Relaxed structures from a DFT study of the aqueous half-reaction [Ru(C2H6O7P2)(H2O)4]⁺ + e⁻ ⇌ [Ru(C2H6O7P2)(H2O)4]; ligand, in any protonation state: 1-hydroxyethane-1,1-diphosphonate

They can include metastable forms and fragments. Learned potentials proposed many of the starting structures.

A dissolved species (2 C, 16 H, 12 O, 2 P and 1 Ru atoms, singlet), relaxed in B3LYP-D4 in a continuum of water:
33
pbc="F F F"
Ru -0.329 1.939 0.631
O 0.512 0.054 1.115
P 1.429 -0.737 0.196
O 2.128 0.04 -0.876
O 2.575 -1.425 1.098
C 0.475 -2.209 -0.414
C 1.301 -2.992 -1.432
O 0.255 -3.062 0.726
P -1.18 -1.722 -1.086
O -1 -0.725 -2.196
O -1.735 -3.062 -1.797
O -2.073 -1.373 0.076
H 0.785 -3.926 -1.696
H 2.286 -3.243 -1.012
H 1.452 -2.401 -2.345
O -2.239 1.085 1.061
O -1.215 3.883 0.333
O 1.643 2.616 0.094
O 0.007 2.263 2.728
O -0.665 1.736 -1.461
H 2.044 1.809 -0.315
H -0.809 2.388 3.24
H -2.232 0.155 0.684
H -0.79 0.786 -1.772
H -0.612 4.621 0.525
H -0.433 -2.664 1.287
H -1.482 4.013 -0.593
H 0.415 1.461 3.098
H 2.212 2.835 0.849
H -2.058 -3.736 -1.175
H 0.08 2.079 -1.978
H -2.975 1.54 0.623
H 2.227 -2.025 1.781

A dissolved species (2 C, 14 H, 11 O, 2 P and 1 Ru atoms, singlet), relaxed in B3LYP-D4 in a continuum of water:
30
pbc="F F F"
Ru 0.156 -0.686 -1.597
O 0.418 1.26 -0.736
P 1.049 1.302 0.644
O 1.266 2.866 0.915
O 2.319 0.522 0.852
C -0.159 0.681 1.917
C -0.977 1.803 2.554
O 0.583 0.014 2.95
P -1.289 -0.58 1.152
O -0.459 -1.514 0.278
O -1.821 -1.414 2.417
O -2.487 0.052 0.505
H -1.523 2.372 1.791
H -1.704 1.384 3.265
H -0.31 2.487 3.097
O 2.157 -1.284 -1.098
O -1.849 -0.078 -2.062
O -0.203 -2.601 -2.502
O 0.854 0.1 -3.474
H 2.431 -0.682 -0.355
H -0.585 -3.23 -1.867
H 1.131 1.029 -3.394
H -2.287 0.017 -1.17
H 1.413 -0.313 2.559
H -1.109 -1.761 2.983
H 0.178 0.101 -4.173
H 1.765 3.072 1.724
H 0.604 -3.035 -2.828
H -2.348 -0.765 -2.53
H 2.788 -1.121 -1.818

A dissolved species (2 C, 16 H, 12 O, 2 P and 1 Ru atoms, singlet), relaxed in B3LYP-D4 in a continuum of water:
33
pbc="F F F"
Ru -0.322 1.961 0.588
O 0.526 0.079 1.075
P 1.453 -0.708 0.163
O 2.159 0.072 -0.903
O 2.596 -1.389 1.074
C 0.509 -2.181 -0.457
C 1.35 -2.967 -1.46
O 0.268 -3.031 0.68
P -1.134 -1.693 -1.158
O -0.936 -0.693 -2.263
O -1.676 -3.031 -1.882
O -2.048 -1.345 -0.012
H 1.516 -2.378 -2.372
H 0.838 -3.901 -1.73
H 2.329 -3.218 -1.024
O -2.26 1.13 0.92
O -1.15 3.931 0.286
O 1.656 2.649 0.079
O -0.015 2.271 2.69
O -0.616 1.767 -1.513
H 2.07 1.846 -0.324
H -0.824 2.464 3.192
H -2.496 1.08 1.861
H -0.737 0.818 -1.829
H -1.324 4.102 -0.655
H -0.426 -2.629 1.231
H -2.01 4.054 0.722
H 0.337 1.451 3.078
H 2.21 2.874 0.844
H -2.012 -3.706 -1.268
H 0.144 2.106 -2.01
H -2.225 0.181 0.598
H 2.25 -1.966 1.777

A dissolved species (2 C, 16 H, 12 O, 2 P and 1 Ru atoms, singlet), relaxed in B3LYP-D4 in a continuum of water:
33
pbc="F F F"
Ru -0.299 1.923 0.651
O 0.563 0.048 1.16
P 1.431 -0.733 0.183
O 2.07 0.055 -0.92
O 2.628 -1.422 1.014
C 0.458 -2.203 -0.407
C 1.239 -2.946 -1.488
O 0.312 -3.09 0.72
P -1.252 -1.754 -0.971
O -1.205 -0.749 -2.086
O -1.81 -3.115 -1.638
O -2.068 -1.435 0.257
H 2.253 -3.182 -1.134
H 1.321 -2.333 -2.396
H 0.729 -3.886 -1.742
O -2.248 1.102 0.914
O -1.198 3.835 0.23
O 1.726 2.636 0.444
O -0.264 2.333 2.762
O -0.297 1.619 -1.464
H 1.813 3.444 -0.088
H -1.144 2.261 3.169
H -2.232 0.129 0.662
H -0.759 0.765 -1.718
H -0.779 4.582 0.687
H -0.339 -2.711 1.334
H -1.152 4.06 -0.715
H 0.282 1.684 3.237
H 2.203 1.941 -0.058
H -2.024 -3.812 -0.995
H 0.628 1.416 -1.7
H -2.915 1.512 0.342
H 2.327 -1.977 1.754

A dissolved species with 12 outer waters (2 C, 38 H, 23 O, 2 P and 1 Ru atoms, singlet), relaxed in B3LYP-D4 in a continuum of water:
66
pbc="F F F"
Ru -0.207 -0.175 -0.972
O -0.139 1.571 0.23
P 0.476 1.519 1.629
O 0.595 3.016 2.126
O 1.811 0.806 1.701
C -0.721 0.678 2.77
C -1.615 1.684 3.496
O -0.017 -0.054 3.775
P -1.797 -0.484 1.777
O -0.91 -1.255 0.777
O -2.356 -1.511 2.839
O -2.95 0.254 1.165
H -2.127 2.344 2.785
H -2.371 1.153 4.092
H -1.003 2.299 4.171
O 1.864 -0.622 -0.547
O -2.23 0.379 -1.398
O -0.261 -2 -2.148
O 0.421 0.961 -2.694
H 2.02 -0.198 0.334
H -1.052 -2.511 -1.85
H 0.219 1.929 -2.598
H -2.689 0.377 -0.52
H 0.593 -0.688 3.366
H -1.724 -2.218 3.21
H -0.051 0.622 -3.488
H 0.98 3.612 1.391
H 0.506 -2.564 -1.866
H -2.72 -0.257 -1.975
H 2.447 -0.132 -1.176
O -2.405 -3.017 -0.845
H -2.381 -3.942 -0.558
H -1.988 -2.497 -0.121
O 0.875 -3.116 1.654
H 0.259 -2.428 1.304
H 1.649 -2.604 1.989
O -0.768 -3.342 3.777
H -0.098 -3.391 3.043
H -1.204 -4.208 3.79
O 1.679 4.321 0.134
H 1.139 4.144 -0.668
H 2.448 3.703 0.047
O 3.123 0.975 -2.341
H 3.705 0.643 -3.041
H 2.218 1.033 -2.727
O -2.041 3.326 -0.502
H -1.418 2.659 -0.118
H -2.708 2.784 -0.95
O 0.094 3.606 -2.164
H 0.02 4.237 -2.895
H -0.773 3.64 -1.685
O 2.937 -1.537 2.65
H 2.608 -0.654 2.368
H 3.778 -1.652 2.183
O 3.608 2.358 0.079
H 3.515 1.918 -0.791
H 3.103 1.784 0.693
O -3.432 -1.437 -3.036
H -3.182 -2.172 -2.443
H -2.71 -1.372 -3.691
O 1.863 -3.309 -1.02
H 1.489 -3.548 -0.145
H 2.137 -2.379 -0.856
O -0.946 -0.712 -4.437
H -0.576 -1.345 -3.779
H -0.614 -1.002 -5.3

A dissolved species with 12 outer waters (2 C, 40 H, 24 O, 2 P and 1 Ru atoms, singlet), relaxed in B3LYP-D4 in a continuum of water:
69
pbc="F F F"
Ru -0.173 1.534 0.232
O 0.773 -0.345 0.747
P 1.638 -1.193 -0.183
O 2.305 -0.46 -1.301
O 2.816 -1.836 0.704
C 0.669 -2.684 -0.715
C 1.483 -3.467 -1.749
O 0.488 -3.538 0.427
P -0.993 -2.232 -1.413
O -0.802 -1.276 -2.564
O -1.553 -3.594 -2.029
O -1.903 -1.76 -0.304
H 0.987 -4.423 -1.963
H 2.491 -3.675 -1.362
H 1.575 -2.901 -2.685
O -2.091 0.699 0.646
O -1.054 3.463 -0.083
O 1.793 2.22 -0.346
O -0.001 2.01 2.33
O -0.55 1.225 -1.84
H 2.257 1.409 -0.641
H -0.761 1.678 2.884
H -2.083 -0.224 0.261
H -0.594 0.278 -2.148
H -0.589 4.11 0.49
H 0.147 -3.043 1.217
H -0.962 3.803 -1.012
H 0.812 1.613 2.722
H 2.337 2.616 0.388
H -1.631 -4.345 -1.371
H 0.1 1.688 -2.406
H -2.808 1.168 0.192
H 2.519 -2.353 1.473
O -0.826 4.323 -2.644
H -0.609 5.264 -2.73
H -0.027 3.843 -2.96
O -0.259 -2.102 2.649
H -0.042 -1.293 2.142
H -1.231 -2.211 2.573
O 0.43 -1.301 -4.958
H -0.194 -0.907 -5.585
H -0.065 -1.357 -4.102
O 1.453 2.825 -3.103
H 1.819 1.992 -3.501
H 1.782 2.829 -2.181
O -1.454 -5.442 -0.102
H -0.668 -4.951 0.229
H -1.114 -6.299 -0.403
O 2.325 0.758 2.851
H 1.948 0.183 2.151
H 2.449 0.192 3.627
O 2.379 0.386 -3.9
H 2.364 0.03 -2.982
H 1.702 -0.154 -4.371
O 3.06 3.292 1.757
H 2.315 3.892 1.972
H 2.919 2.502 2.317
O 0.532 4.624 1.95
H 0.255 3.74 2.294
H 0.232 5.272 2.603
O -2.938 -2.531 2.009
H -3.302 -3.428 2.03
H -2.626 -2.373 1.079
O -1.907 1.146 3.983
H -2.269 1.865 4.521
H -2.694 0.627 3.675
O -4.06 -0.352 3.213
H -4.598 0.111 2.553
H -3.721 -1.155 2.747
